When a Ba2Cd(110) slab (space group I4/mmm) (film 17.8 angstroms in thickness) is calculated with DFT (PBEsol), the work function is 2.6 eV.
We ran N12 on ordered In0.4Ga0.6Sb (space group F222) and found that its density of states within about 0.4 eV of the Fermi level is 0.432 states/eV per atom.
When a Cs2Sb(100) slab (space group Pnma) (film 16.0 angstroms in thickness) is calculated with r²SCAN+D3(BJ)-ATM, the electron affinity is 1.1 eV.
When the (110) surface of SmRh (space group Pm-3m) (4.8 Å film) is calculated with PBEsol+DMFT (remark: 4f levels left out), the theoretical band gap is 0.0 eV.